Q: What does r²SCAN give for AlB2-type ScZn2 (ε_biax = -3% in the (0001) plane)?
A: The lowest optical phonon at the zone centre (negative if imaginary) is 118.2 cm⁻¹.

Task: estimate the GGA-PBEsol result for BaZnO2 (P3_121, trigonal) (uniaxial strain ∥ [1-100]: -3%, transverse dimensions constant).
Answer: lowest optical phonon at the zone centre (negative if imaginary) 71.18 cm⁻¹